At the r2SCAN+rVV10 level, a loss peak (mostly the C-H stretch of CH3 bonded to Mo and Si; the lower in wavenumber of 2 such) in the infrared difference spectrum (after less before, reacting groups only, field normal to the surface, 20 cm-1 line width) of the step F* + SiMe3* → SiMe3F (earlier: SiMe3F dissociates at its bond to F) on bare Mo(110) surface (A_cell = 1.1 nm²) (remark: not checked against measurements; the product may have lower forms) shows an integrated IR intensity of a single line as high as the loss peak, per cell of 1.1 km/mol. According to transition-state theory on r2SCAN+rVV10, the etch step H2O2(g) → H2O (near the surface, with no covalent bond to it) + O (on a further Si and a further Si), with the surface's Si-Si parted (the first reaction of H2O2 near the Si-Ge back bond of (*Ge)2(*GeH)SiH) on dimerized Si0.5Ge0.5(100)-(2×1) with all dimer atoms singly capped by hydrogen (near the site: one Ge that starts bonded to Si at 2.39, Si at 2.40, Si at 2.44 and Ge at 2.45 Å, 1.22 nm² cell) (remark: this method missed its lab check on barriers; another bond may react more easily; one random arrangement of the alloy) has a log10 of the reaction rate per free site in s⁻¹ from the gas phase at 1 Torr and 25 °C of -4.8, a log10 of the reaction rate per free site in s⁻¹ from the gas phase at 1 Torr and 250 °C of -1.9, a log10 of the reaction rate per free site in s⁻¹ from the gas phase at 1 Torr and 600 °C of -0.1, a base-10 logarithm of the first-order rate constant in s⁻¹ for reaction of the adsorbed reactant at 25 °C of 0.3, a base-10 logarithm of the first-order rate constant in s⁻¹ for reaction of the adsorbed reactant at 250 °C of 5.1 and a base-10 logarithm of the first-order rate constant in s⁻¹ for reaction of the adsorbed reactant at 600 °C of 7.7. According to HSE06 on r2SCAN geometries, a Ga atom (bonded to 4 O; 3.34 Å from the defect) at an O vacancy holding one H (charge -1; as H on metal; the missing O was bonded to 3 Ga; nearest metals Ga at 1.6 Å, Ga at 1.7 Å, Ga at 2.2 Å, Ga at 3.2 Å and Ga at 3.3 Å) in amorphous gallium zinc oxide with an atomic Ga:Zn ratio of 5:1 (remark: such values missed their lab check; a learned potential made the glass; metals trap two of the electrons) has a C_Q (e²qQ/h) of ⁷¹Ga of 17.1 MHz. At the HSE06 on r2SCAN+rVV10 geometries level, Mg-doped rocksalt GaN with 18.8% cation substitution and charge-compensating vacancies on 6.25% of the nitrogen sites (no applied stress, one SQS realization with cell contents Ga39Mg9N45) (remark: this method missed its lab check) shows a calculated band-gap energy (counting any defect levels) of 2.13 eV. At the HISS level, an H atom in an interstitial position near the boundary between orthorhombic HfO2(100) and amorphous SiO2 (o-HfO2, d = 4.0 Å from interface 2, coordinated by 1 O for q = +1 and by 3 Hf for q = -2) (remark: one site in one model; a metastable level in HSE06; the H stays a proton, with its electrons on the stack's own atoms; the same calculation in HSE06 missed its lab check) shows a trap energy above the o-HfO2 valence band maximum, +1/0 transition of 5.95 eV and a trap energy above the o-HfO2 valence band maximum, 0/-1 transition of 2.92 eV. According to r2SCAN molecular dynamics, one impact of a neutral 50 eV Ar atom on bare (0001) surface of β-Si3N4 in a reconstructed form (55° off-normal incidence, trajectory 0.82 Å from N 0.5 Å beneath the top and 1.53 Å from Si 1.9 Å beneath the top, 0 K substrate, depths referenced to the uppermost host atom, positive downward, negative above it) (remark: one trajectory, not a mean) has a shortest projectile–atom distance in the 115.5 fs snapshot of 3.80 Å. At the HSE06 ΔSCF on r2SCAN+rVV10 geometries level, a surface Al atom (bonded to 3 O, and to Cl of the adsorbate; 0.1 Å below the adsorbate-free surface's top heavy atom) beside intact adsorbed TiCl4 on pristine surface of amorphous Al2O3 (adsorbate coverage of 0.90 per nm²) (remark: its lab check passed, but had no case like this; one small patch, and a learned potential made the glass; its calibration, in a metal, may not carry over; at best metastable, as a reacted form is lower) shows an Al 2p3/2 binding energy (referenced to the vacuum level of the adsorbate-free surface, calibrated to one measured line) of 80.04 eV. According to CCSD(T)//ωB97X-D3(BJ), SiH2FI + HF → SiH2F2 + HI (gas-phase protonolysis) has a ΔrH(298 K) of -73.2 kJ/mol. At the PBE0-D3(BJ)//ωB97X-D3(BJ) level, the gas-phase ion-pair formation e⁻ + Te(NH2)(NHtBu) → Te(NHtBu)⁺ + NH2⁻ + e⁻ (remark: not checked against measurements; a ground state's spin is unsure) shows a minimum energy thermochemically required for the reaction at 0 K of 9.10 eV. According to r2SCAN with HSE06 band edges + a hydrogenic model with r2SCAN's band mass, Er on Sr's site in Aurivillius-phase SrBi2Ta2O9 [Cmc21] (in the growth that favours it most, with chemical potentials relative to the elements of -6.69 eV for Er and -5.08 eV for Sr) (remark: the guest's 4f shell is frozen; not checked against measurements) has a formation energy in the 0 charge state with the Fermi level at the valence band maximum of 1.53 eV. According to ωB97X-D3(BJ), the reactant complex of the gas-phase ligand exchange Pt(acac)2 + AlI3 → Pt(acac)I + Al(acac)I2 (singlet; acac: acetylacetonate) has an Al–O separation for the bond created by the reaction of 1.88 Å and a Mayer bond order (MBO) of the Al–O bond created during the reaction of 0.62. According to r2SCAN+rVV10//rev-vdW-DF2, N(CH3)2 ligand loss, Al(N(CH3)2)2(C5H5)(ads) → Al(N(CH3)2)(C5H5)(ads) + N(CH3)2(ads), on the Al-terminated RuAl(100) surface (remark: the same calculation in rev-vdW-DF2 missed its lab check; an adsorbate's ring lies on the surface, and has nearly left its metal) has a transition-state energy relative to the adsorbed reactant of 0.96 eV. At the DD-PBE0 on HSE06 geometries level, Mn substituting for Si in zinc blende SiC (3C polytype, charge 0, spin 3/2, about Cs symmetry, nucleus: Si with 4 C at 1.88 to 1.89 Å, 3.08 Å from the atom with the most spin, mean of 2 alike) shows a Voronoi spin population of the atom of 0.008 electrons. At the r²SCAN level, Pca2₁ ZrO2 ((101)-oriented layer strained biaxially by +2%, whole-crystal polarization flip where former spacer layers turn polar and former polar layers turn into spacers) (remark: the same calculation in r2SCAN+rVV10 missed its lab check; real films switch at far lower fields) shows an intrinsic coercive field from the maximum slope of the switching path, forward of 6.7 MV/cm and an intrinsic coercive field for backward switching, from the steepest slope of the energy path of 6.7 MV/cm. At the r2SCAN on r2SCAN+rVV10 geometries level, a surface Hf atom (bonded to 6 O, and to Cl of the adsorbate; 3.5 Å below the adsorbate-free surface's top heavy atom) beside reacted Si2Cl6 (split into Cl5FSi2 (with F from the slab, on Hf) and Cl (on Hf)) on amorphous HfO2 with 6.7 F per nm² (coverage 0.84 per nm²) (remark: one small patch, and a learned potential made the glass; the surface is metastable, as it has a lower form; other products may be lower) shows a Q_Bader of Hf (ground state) of 2.61 e and a final-state partial charge on Hf from Bader analysis, including the charge of the core hole of 2.74 e. At the r2SCAN+rVV10 level, wurtzite-structure GaN containing 2.08 at.% lithium and 4.17 at.% silicon relative to total cations (no applied stress, one SQS realization with cell contents Ga45Si2LiN48) shows a mean interatomic distance from Li to its bonded neighbors of 2.014 Å.